Calculated properties

Crystal  Symmetry  Case  Functional  Remark  Result
amorphous Ga-Zn-O with Ga:Zn = 1:2  -  O atom (bonded to 1 Ga and 2 Zn; 3.45 Å from the defect) at an O vacancy holding one H (charge -1; as H on metal; the missing O was bonded to 1 Ga and 2 Zn; nearest metals Zn at 1.5 Å, Ga at 1.6 Å, Zn at 1.9 Å, Ga at 3.2 Å and Zn at 3.2 Å)  HSE06 on r2SCAN geometries  such values missed their lab check; a learned potential made the glass; metals trap two of the electrons, and in HSE06 such forms are almost never as stable as charge +1; the sign means little, as η is near 1  quadrupole coupling C_Q of ¹⁷O 4.83 MHz
unpassivated, adsorbate-free Ge(001) surface, 2×1  -  reaction GeH4(g) → GeH3* + H* (dissociative adsorption; GeH3 goes to the B atom and H to the Ge atom) at the two atoms of one dimer (bare Ge and bare B), lateral cell area of 2.56 nm²  RPBE//r2SCAN+rVV10  r2SCAN+rVV10 missed its lab check on barriers; a barrierless path may exist; one fragment hasn't reached its own site; the saddle may be that of another motion  activation barrier (from the adsorbed state) 0.15 eV; transition-state energy (relative to the separated reactants) 0.28 eV; overall barrier (largest rise from any state to a later one) 0.28 eV
amorphous In-Zn-O with In:Zn = 2:1  -  O atom (bonded to 2 In and 2 Zn at 1.96 to 2.42 Å), defect-free quenched configuration #7  HSE06 on r2SCAN geometries  such values missed their lab check; a learned potential made the glass  quadrupole coupling C_Q of ¹⁷O -1.77 MHz
bare β-Si3N4(0001)  -  C atom (in C6H18N3Si; bonded to 3 H and N; C-N 1.49 Å) of reacted SiH(NMe2)3 (split into C6H18N3Si (on N and Si) and H (on N)), coverage 0.67 per nm²  HSE06 ΔSCF on r2SCAN+rVV10 geometries  its lab check passed, but had no case like this; the surface is metastable, as it has a lower form; other products may be lower  core-level C 1s binding energy (from the vacuum level of the adsorbate-free surface, calibrated to one measured line) 290.53 eV
monoclinic ZrO2  P2_1/c  titanium-nitrogen pair (Ti_Zr–N_O), charge 0, spin 1/2, on the O site with 3 Zr at a mean 2.09 Å, about C1 symmetry, nucleus: Ti with 6 O at 1.86 to 2.35 Å and 1 N at 1.96 Å, part of the defect, 1.96 Å from the atom with the most spin  r2SCAN on HSE06 geometries  transition-metal guests' couplings missed their lab check; this charge is never the stable one; much of the isotropic part may be the PAW potential's error; the orbital term is left out, and may be large; in a test radical the isotropic part was over 25% off the all-electron value  isotropic ⁴⁷Ti hyperfine coupling a 7.19 MHz
low-density a-InGaZnO4 (ρ = 5.24 g/cm³)  -  Zn atom (neighbours O at 1.95, 1.96 and 1.97 Å; nearest metal Zn at 2.79 Å; 2.14 Å from the defect) at an O vacancy with one H 3.8 Å away (charge 0; as H on metal; the missing O was bonded to 1 In and 2 Zn; the metals nearest to the vacant site are Zn at 1.8 Å, In at 1.9 Å, Zn at 2.1 Å, Zn at 2.5 Å and Zn at 3.2 Å)  HSE06 on r2SCAN geometries  a learned potential made the glass; this form is never the stable one in HSE06  net s spin on the atom (in its PAW sphere) 0.008 electrons; net p spin on the atom (in its PAW sphere) 0.017 electrons; net d spin on the atom (in its PAW sphere) 0.010 electrons
monoclinic (P21/c) ZrO2 with La on 9.38% of the cation sites and V on 9.38% of the cation sites  -  stress-free, one quasi-random Zr26La3V3O64 cell  PBEsol  not checked against measurements; the polar phase is strongly distorted  energy relative to the polar Pca21 phase 2.7 meV per formula unit
interstitial F defect in the near-interface region of model 2 of the SiO2/Si(001) stack  -  Δz = 1.3 Å into Si from interface 1, 2 Si bonded in the +1 state, 1 Si in the -1 state  TASK  one site in one model; includes a wider rearrangement of the stack; its rebonding leaves an atom further out short of a bond; the defect moves or rebonds away from this site; its depth differs with its charge; the same calculation in HSE06 missed its lab check  transition level above valence band of Si (+1/-1) 0.22 eV
Si-site vacancy close to the interface of a HfO2/SiO2 bilayer on Si(110)  -  4.4 Å into the Si from interface 4, the lower (110) face of Si against SiO2, at a site bonded to 4 Si, Fermi level at the VBM of Si, against Si  r2SCAN  one site in one model; a nearby site is lower; a lower state of another sort isn't counted; a broken-symmetry spin state; not checked against measurements  formation energy (charge 0) 3.74 eV
wurtzite AlN  P63mc  S on N's site next to a vacancy of Al, charge 0, spin 1, about Cs symmetry, nucleus: Al with 3 N at 1.86 to 1.87 Å and 1 S at 2.25 Å, 3.83 Å from the atom with the most spin, mean of 2 alike  PBEsol on HSE06 geometries  -  quadrupole coupling eQVzz/h of ²⁷Al 8.82 MHz; net spin on the atom (in its Voronoi cell) 0.013 electrons
a Ge dangling bond (backed by two Si and one Ge) near the interface of SiO2 on relaxed Si0.75Ge0.25(001)  -  0.9 Å into the Si0.75Ge0.25 from interface 1, total charge 0, reaction: Ge• + HCl → Ge-Cl + H  r2SCAN  one path at one site in one model; the released atom ends up bonded, not free; an end point may not be fully relaxed; the path dips below its end; the products have a lower arrangement; not checked against measurements  energy of the final state relative to the neutral dangling bond alone and HCl in the gas 0.57 eV
Ta3N5 in the amorphous state  -  one He atom, at one cell's bottleneck, in a ring of 5 Ta and 5 N atoms, centred 1.65 Å from the nearest atom of the undisturbed glass, closest contact He to Ta 2.02 Å  PBE0-D3(BJ) on r2SCAN+rVV10 geometries  not checked against measurements; a learned potential made the glass; bonds of the glass change  barrier to permeation (highest point of the easiest path through the glass, relative to the free gas) 1.63 eV; barrier to diffusion (highest point of the easiest path through the glass, relative to the lowest site) 1.52 eV
the aqueous conversion of [Cd(C10H12N2O8)(H2O)]²⁻ (distorted pentagonal bipyramidal, singlet, ligand bound by 2 amine N and 4 carboxyl O) to [Cd(C10H12N2O8)]²⁻ (octahedral, singlet, ligand bound by 2 amine N and 4 carboxyl O)  -  balanced by liquid water; ligand, in any protonation state: ethylenediaminetetraacetate  r2SCAN-D4/SMD//B3LYP-D4 with no outer waters  not checked against measurements  standard Gibbs energy change at 25 °C 4.5 kJ/mol
substitutional Cu replacing one N atom at a depth of 4.3 Å beneath the TiN(100) surface  -  -  RPBE on rescaled rev-vdW-DF2 geometries  the same calculation in rev-vdW-DF2 missed its lab check on pure metals; run without spin, though it may be magnetic  substitution energy (Cu taken from solid Cu, N returned to gaseous NH3 minus 3/2 H2) 4.84 eV
Sn-doped InAs (F-43m, 2.8×10²⁰ cm⁻³, 1.56% of As sites substituted)  -  without spin-orbit coupling, r2SCAN+rVV10 cell size and shape kept as before doping, periodically spaced neutral dopants  LAK on r2SCAN geometries  not checked against measurements; its carriers are neither clearly free nor bound; the valence band edge is ill-defined  theoretical mean energy of the minority-spin impurity band in the gap (above the valence band edge) 0.11 eV; theoretical bottom of the minority-spin impurity band in the gap (above the valence band edge) 0.07 eV; theoretical top of the minority-spin impurity band in the gap (above the valence band edge) 0.19 eV; filling of the minority-spin impurity band in the gap 63 %; share on Sn of the minority-spin impurity band in the gap 18 %; share on Sn's neighbors of the minority-spin impurity band in the gap 15 %
a-Al2O3/bixbyite In2O3(001)  -  O atom (bonded to 1 Fe at 2.07 Å and 3 In at 2.16 to 2.20 Å; bonded to the added Fe; 5.1 Å into the bixbyite In2O3 from the interface) at Fe on In's site with added H (charge +1; spin moment 5 μB; 3.8 Å into the bixbyite In2O3 from the interface) in a stack  r2SCAN ΔSCF on HSE06 geometries  atoms' shifts narrowly missed their lab check; one small model of the interface; the mean of any spin-split line  core-level O 1s binding-energy shift (relative to the mean line inside the bixbyite In2O3 without the defect) 0.48 eV
InP  -  tin-oxygen pair (Sn_In–O_P), charge 0, atom: O with 3 In at 2.17 Å, part of the defect  r2SCAN  -  Bader charge of O (ground state) -1.13 e
α-cristobalite SiO2(101) with a single-silanol density of 4.9 nm⁻²  -  reaction O-ZnCl* + H2O → O-Zn(OH)* + HCl (co-reactant's ligand exchange; following O-H* + ZnCl2 → O-ZnCl* + HCl; the grafted Zn is bonded to one O and one OH of the surface), lateral cell size 1.63 nm²  RPBE//r2SCAN+rVV10  r2SCAN+rVV10 missed its lab check on barriers  activation barrier (from the adsorbed state) 1.51 eV; transition-state energy (relative to the separated reactants) 0.94 eV; reverse barrier (from the adsorbed products) 0.17 eV; overall barrier (largest rise from any state to a later one, desorption included) 1.51 eV
the intermediate in the aqueous cleavage of the Si-O bond of Si(OH)2-O in the ring Si(OH)2O(SiH2O)2 (a cluster model of strained SiO2) by HF2⁻ with NH4⁺  -  3 further explicit waters, etchant at 1 mol/L, its parts already together, associative path; at this point: adduct  B3LYP-D4/C-PCM  -  Si-O distance (bond to the leaving group) 1.669 Å; Si-F distance (new bond) 1.777 Å; angle between the new bond and the bond to the leaving group 88 degrees
zinc-blende GaP  F-43m  Mn on Ga's site, charge 0, spin 2, about C3v symmetry  HSE06  -  net spin on all the Ga atoms 0.10 electrons; net spin on all the Mn atoms 4.44 electrons; net spin on all the P atoms -0.54 electrons
Al3Hf  I4/mmm  interstitial O next to a vacancy of Hf, D022 structure  r2SCAN  -  relaxation volume (256-site supercell) -1.0 Å³; distance from the defect atom to the nearest Al atom 1.82 Å; distance from the O defect atom to the center of the vacant site 1.83 Å; Bader charge of the O defect atom -1.82 e
the reaction CCCHCHO* → CHCHCC* + O* on Ir(100)  -  -  r2SCAN+rVV10//rev-vdW-DF2  not checked against measurements  reaction energy (each species adsorbed separately) -0.33 eV
AlH2(Me-amd) adsorbed on Al/Ru-terminated RuAl(110)  -  Me-amd: N,N'-dimethylacetamidinate  detailed balance with unit sticking on r2SCAN+rVV10//rev-vdW-DF2  the same calculation in rev-vdW-DF2 missed its lab check on binding energies; the slab's lower magnetic state isn't used  log10 of the desorption rate constant in s⁻¹ (200 °C) -29.2; log10 of the desorption rate constant in s⁻¹ (300 °C) -21.1; log10 of the desorption rate constant in s⁻¹ (400 °C) -15.5
gaseous SiH3(OH)  -  name: silanol  binary-encounter-Bethe (BEB) theory on G0W0 levels//ωB97X-D3(BJ)  not checked against measurements  electron-impact ionization rate coefficient (Maxwellian electrons, kT = 2 eV) 7.5e-17 m³/s; electron-impact ionization rate coefficient (Maxwellian electrons, kT = 3 eV) 8.3e-16 m³/s; electron-impact ionization rate coefficient (Maxwellian electrons, kT = 5 eV) 6.6e-15 m³/s; electron-impact ionization rate coefficient (Maxwellian electrons, kT = 10 eV) 3.9e-14 m³/s